DFT results

cubic CdS(100) on top of hexagonal YCuO₂(112̄0) by r2SCAN+rVV10 => work of separation 1.01 J/m², shortest distance across 2.25 Å, interface dipole 1.35 eV
orthorhombic BaZnF₄(010) on top of tetragonal AgAlSe₂(101) by r2SCAN+rVV10 => work of separation 0.63 J/m², shortest distance across 1.70 Å, interface dipole -2.22 eV
Pd(001) bonded to CuAlO₂(011̄2) by r2SCAN+rVV10 => spacing 2.02 Å
Sc5Sn3 on AlGaN2(0001) by r²SCAN => interface energy 0.57 J/m²
film of a-Al₀.₉Si₀.₁O₁.₁₃N₀.₂₈ on GaN by r2SCAN with hybrid band edges (remark: a learned potential made the glass) => hole barrier 0.621 eV
tetragonal CdSnP₂(100) deposited on chalcopyrite MgGeP₂(001) by r2SCAN+rVV10 with HSE06 band edges (remark: not checked against measurements) => valence offset (film less substrate) 0.30 eV, conduction offset (film less substrate) -0.59 eV
monolayer GaSe on V(110) by r2SCAN+rVV10 with HSE06 band edges (remark: the sheet didn't stay whole; this method failed a lab check: a barrier's change between two contacts, against spectra) => electron barrier 1.477 eV, hole barrier 1.511 eV
Pt on AlGaN2(000-1) by r2SCAN with HSE06 band edges (remark: this method failed its lab check) => electron barrier 1.98 eV, hole barrier 2.21 eV